DFT results

[r2SCAN+rVV10] In(101) on Al-ended LiAlO2(101) (γ-LiAlO2 structure) (remark: this method failed a lab check: a work of adhesion's change between two substrates): ideal work of separation = 0.890 J/m2, work of adhesion (capped at twice the metal surface energy) = 0.891 J/m2, equilibrium contact angle = 43.5 degrees
[r2SCAN+rVV10 with HSE06 band edges] cubic TiN(100)/defect chalcopyrite ZnAl2Te4(100) (remark: this method failed a lab check: a barrier's change between two metals on one substrate): n-type Schottky barrier height = 1.65 eV, p-type Schottky barrier height = 0.546 eV
[r2SCAN+rVV10] P42/mnm MnF2(110) on P42/nmc HfO2(101): ideal work of separation = 1.06 J/m2, shortest distance across the interface = 2.07 Å, interfacial dipole shift = 0.917 eV
[r2SCAN+rVV10] rhombohedral GeSb2Te4(0001) on top of PbFCl-type CaHBr(001): ideal work of separation = 0.219 J/m2, shortest distance across the interface = 3.81 Å, interfacial dipole shift = 0.0435 eV
[r2SCAN+rVV10 with HSE06 band edges] hexagonal Ti5Si3(10-11)/trigonal Si3N4(10-10) (remark: this method failed a lab check: a barrier's change between two metals on one substrate): n-type Schottky barrier height = 3.77 eV, p-type Schottky barrier height = 2.38 eV
[r²SCAN] AlOF (space group Pnma), (210) surface: surface formation energy = 1.19 J/m2
[r2SCAN+rVV10 with HSE06 band edges] cubic ScAl3(110)/tetragonal MgH2(110), coincidence cell 4 (remark: this method failed a lab check: a barrier's change between two metals on one substrate): n-type Schottky barrier height = 1.03 eV, p-type Schottky barrier height = 3.85 eV
[r2SCAN+rVV10 with HSE06 band edges] Pm-3m NdZn(100) on Fm-3m MgO(100) (remark: this method failed a lab check: a barrier's change between two metals on one substrate; 4f levels left out): n-type Schottky barrier height = 2.87 eV, p-type Schottky barrier height = 3.83 eV
[r2SCAN+rVV10] tetragonal Pb2ZrTiO6(100) [perovskite (110)] on top of cubic Ge(110), coincidence cell 2: ideal work of separation = 1.55 J/m2, shortest distance across the interface = 1.87 Å, interfacial dipole shift = -0.657 eV
[r²SCAN] TbMnSi2 (space group Cmcm) (remark: 4f moments left out; the magnetic order is undecided): magnetization M = 0.00 μ_B/atom
[r2SCAN+rVV10 with HSE06 band edges] tetragonal Mn2Au(110)/α-GaGeTe(0001) (remark: this method failed a lab check: a barrier's change between two metals on one substrate): n-type Schottky barrier height = 0.192 eV, p-type Schottky barrier height = 0.612 eV
[r2SCAN+rVV10] I4/m Nb5Te4(110) on Fm-3m HfN(100): ideal work of separation = 1.20 J/m2, shortest distance across the interface = 2.39 Å, Φ(Nb5Te4) − Φ(HfN) = 2.01 eV
[r2SCAN+rVV10 with HSE06 band edges] LaOCl on GaGeTe: conduction-band offset (LaOCl minus GaGeTe) = 1.54 eV
[r2SCAN+rVV10] MgAl2Se4/MoSi2N4 bilayer: areal binding energy = 15.6 meV/Å², interlayer spacing = 3.37 Å, dipole-induced potential step at the interface = 0.0762 eV
[r2SCAN+rVV10] tetragonal Pb2ZrTiO6(110) [perovskite (100)] on top of orthorhombic Sr3As4(110): ideal work of separation = 1.14 J/m2, shortest distance across the interface = 2.43 Å, interfacial dipole shift = -0.260 eV
[r2SCAN+rVV10 with HSE06 band edges] Fm-3m Rb2O(111) on P42/mnm MgF2(101): valence-band offset (Rb2O minus MgF2) = 7.96 eV, conduction-band offset (Rb2O minus MgF2) = 1.08 eV